Simulation summary

compound & method & breaking N-H bond distance at the TS [Å] & modulus of the imaginary harmonic frequency of the transition structure on a rigid slab [cm⁻¹] & total net Bader charge of the adsorbed species in the TS geometry [e] & E$_{ZPE}$(TS) − E$_{ZPE}$(IS) [eV] \\
\hline
dissociation of Ta(CH$_3$O)$_5$(NH$_2$)* into Ta(CH$_3$O)$_5$(NH)* and H* on N-terminated ε-TaN(10$\bar{1}$1) & rev-vdW-DF2 & 1.35 & 1409 & -1.01 & -0.17 \\